Computed values

Crystal & Space group & measured & Method & Bulk modulus B_0 [GPa] \\
\hline
Pt2CdGa3 & Pn-3m & - & PET-OMAD-S (machine-learned potential) & 115 \\
Zr2TiNb3 & P-6m2 & - & PET-OMAD-S (machine-learned potential) & 126 \\
Bi2FeRuO6 & R3 & - & PET-OMat-S (machine-learned potential) & 104 \\
Ni2GeSi & Pmn21 & - & PET-OMat-S (machine-learned potential) & 148 \\
W2Se3Te & C2/m & - & PET-MAD-S 1.6+D3(BJ) (machine-learned potential) & 42 \\
anatase TiO2 & I41/amd & bulk modulus = 179 GPa (anatase) & DFT-r2SCAN & 199 \\
L10 PdNi & - & - & EAM (force field) & 155 \\
MgCdGa4O8 & F-43m & - & DFT (LDA) & 184 \\